{"formula": "Rh4Pd5Si4", "sg": "I4/m", "xc": "r2SCAN", "small-sphere absorption in water over the 400–700 nm range [μm²/μm³]": 18, "small-sphere absorption in water over the 700–1350 nm range [μm²/μm³]": 5.3}
{"formula": "Ca2Ni3Ge", "sg": "P63/mmc", "xc": "r2SCAN", "small-sphere absorption in water over the 400–700 nm range [μm²/μm³]": 22, "small-sphere absorption in water over the 700–1350 nm range [μm²/μm³]": 5.5}
{"formula": "Sc4Co3Pt", "sg": "R-3m", "xc": "r2SCAN", "small-sphere absorption in water over the 400–700 nm range [μm²/μm³]": 13, "small-sphere absorption in water over the 700–1350 nm range [μm²/μm³]": 6.3}
{"formula": "ScNiRuIn", "sg": "F-43m", "xc": "r2SCAN", "small-sphere absorption in water over the 400–700 nm range [μm²/μm³]": 15, "small-sphere absorption in water over the 700–1350 nm range [μm²/μm³]": 6.1}
{"formula": "Sr3Sc2Bi4", "sg": "C2/m", "xc": "r²SCAN+rVV10", "small-sphere absorption in water over the 400–700 nm range [μm²/μm³]": 12, "small-sphere absorption in water over the 700–1350 nm range [μm²/μm³]": 3.7}
{"formula": "Cu2Au2Ga", "sg": "Cmc21", "xc": "r2SCAN", "small-sphere absorption in water over the 400–700 nm range [μm²/μm³]": 18, "small-sphere absorption in water over the 700–1350 nm range [μm²/μm³]": 3.3}
{"formula": "La3Mg4In4", "sg": "Immm", "xc": "r2SCAN", "small-sphere absorption in water over the 400–700 nm range [μm²/μm³]": 17, "small-sphere absorption in water over the 700–1350 nm range [μm²/μm³]": 4.0}
{"formula": "Sr2IrPdIn4", "sg": "Amm2", "xc": "r2SCAN", "small-sphere absorption in water over the 400–700 nm range [μm²/μm³]": 20, "small-sphere absorption in water over the 700–1350 nm range [μm²/μm³]": 6.2}
{"formula": "Cs2Se2Cl", "sg": "C2/m", "xc": "r²SCAN+rVV10", "small-sphere absorption in water over the 400–700 nm range [μm²/μm³]": 12, "small-sphere absorption in water over the 700–1350 nm range [μm²/μm³]": 7.7}
{"formula": "Ti2NbPtN", "sg": "P4/mmm", "xc": "r2SCAN", "small-sphere absorption in water over the 400–700 nm range [μm²/μm³]": 15, "small-sphere absorption in water over the 700–1350 nm range [μm²/μm³]": 4.7}
{"formula": "Ca5Rh2Au2", "sg": "Cmce", "xc": "r2SCAN", "small-sphere absorption in water over the 400–700 nm range [μm²/μm³]": 24, "small-sphere absorption in water over the 700–1350 nm range [μm²/μm³]": 7.5}
{"formula": "RhPd2Pt", "sg": "P4/mmm", "xc": "r2SCAN", "small-sphere absorption in water over the 400–700 nm range [μm²/μm³]": 11, "small-sphere absorption in water over the 700–1350 nm range [μm²/μm³]": 2.2}
{"formula": "AuTe2I", "sg": "Pmma", "xc": "r²SCAN+rVV10", "small-sphere absorption in water over the 400–700 nm range [μm²/μm³]": 20, "small-sphere absorption in water over the 700–1350 nm range [μm²/μm³]": 3.7}
{"formula": "YIr3", "sg": "R-3m", "xc": "r2SCAN", "small-sphere absorption in water over the 400–700 nm range [μm²/μm³]": 11, "small-sphere absorption in water over the 700–1350 nm range [μm²/μm³]": 3.1}
{"formula": "Hf2AlGe", "sg": "P21/m", "xc": "r2SCAN", "small-sphere absorption in water over the 400–700 nm range [μm²/μm³]": 13, "small-sphere absorption in water over the 700–1350 nm range [μm²/μm³]": 6.0}
{"formula": "Pd8AuGe2", "sg": "Immm", "xc": "r2SCAN", "small-sphere absorption in water over the 400–700 nm range [μm²/μm³]": 19, "small-sphere absorption in water over the 700–1350 nm range [μm²/μm³]": 4.3}
{"formula": "Ag12Zn3In", "sg": "P4/mmm", "xc": "r2SCAN", "small-sphere absorption in water over the 400–700 nm range [μm²/μm³]": 26, "small-sphere absorption in water over the 700–1350 nm range [μm²/μm³]": 1.1}
{"formula": "Co3NiAl4", "sg": "P4/mmm", "xc": "r2SCAN", "small-sphere absorption in water over the 400–700 nm range [μm²/μm³]": 20, "small-sphere absorption in water over the 700–1350 nm range [μm²/μm³]": 8.2}
{"formula": "La4Ni3Al16", "sg": "P4/mmm", "xc": "r2SCAN", "small-sphere absorption in water over the 400–700 nm range [μm²/μm³]": 11, "small-sphere absorption in water over the 700–1350 nm range [μm²/μm³]": 4.1}
{"formula": "V2CP MAX phase", "xc": "r2SCAN", "small-sphere absorption in water over the 400–700 nm range [μm²/μm³]": 14, "small-sphere absorption in water over the 700–1350 nm range [μm²/μm³]": 4.7}
{"formula": "La3Pd3Al", "sg": "Cmcm", "xc": "r2SCAN", "small-sphere absorption in water over the 400–700 nm range [μm²/μm³]": 24, "small-sphere absorption in water over the 700–1350 nm range [μm²/μm³]": 4.6}
{"formula": "RhIr5", "sg": "Cmmm", "xc": "r2SCAN", "small-sphere absorption in water over the 400–700 nm range [μm²/μm³]": 6.7, "small-sphere absorption in water over the 700–1350 nm range [μm²/μm³]": 1.8}
{"formula": "Mn6GaGe", "sg": "P-6m2", "xc": "r2SCAN", "small-sphere absorption in water over the 400–700 nm range [μm²/μm³]": 14, "small-sphere absorption in water over the 700–1350 nm range [μm²/μm³]": 5.5}
{"formula": "TiNbCo2", "sg": "P4/mmm", "xc": "r2SCAN", "small-sphere absorption in water over the 400–700 nm range [μm²/μm³]": 9.0, "small-sphere absorption in water over the 700–1350 nm range [μm²/μm³]": 4.9}
{"formula": "CuAuSi", "sg": "Fmmm", "xc": "r2SCAN", "small-sphere absorption in water over the 400–700 nm range [μm²/μm³]": 14, "small-sphere absorption in water over the 700–1350 nm range [μm²/μm³]": 3.9}
{"formula": "FeRh5Zn4", "sg": "P4/mmm", "xc": "r2SCAN", "small-sphere absorption in water over the 400–700 nm range [μm²/μm³]": 15, "small-sphere absorption in water over the 700–1350 nm range [μm²/μm³]": 6.7}
{"formula": "Nb2W5Mo5", "sg": "C2/m", "xc": "r2SCAN", "small-sphere absorption in water over the 400–700 nm range [μm²/μm³]": 10, "small-sphere absorption in water over the 700–1350 nm range [μm²/μm³]": 4.2}
{"formula": "ZrNi4P2", "sg": "P42/mnm", "xc": "r2SCAN", "small-sphere absorption in water over the 400–700 nm range [μm²/μm³]": 18, "small-sphere absorption in water over the 700–1350 nm range [μm²/μm³]": 6.3}
{"formula": "Nb12Pt3In", "sg": "Pmmm", "xc": "r2SCAN", "small-sphere absorption in water over the 400–700 nm range [μm²/μm³]": 10, "small-sphere absorption in water over the 700–1350 nm range [μm²/μm³]": 2.9}
{"formula": "La2PdPt4Ga3", "sg": "P-4m2", "xc": "r2SCAN", "small-sphere absorption in water over the 400–700 nm range [μm²/μm³]": 19, "small-sphere absorption in water over the 700–1350 nm range [μm²/μm³]": 5.6}
{"formula": "Mg2AgZn6", "sg": "C2/m", "xc": "r2SCAN", "small-sphere absorption in water over the 400–700 nm range [μm²/μm³]": 8.0, "small-sphere absorption in water over the 700–1350 nm range [μm²/μm³]": 2.9}
{"formula": "La2RhCu3As4", "sg": "P-4m2", "xc": "r2SCAN", "small-sphere absorption in water over the 400–700 nm range [μm²/μm³]": 17, "small-sphere absorption in water over the 700–1350 nm range [μm²/μm³]": 6.8}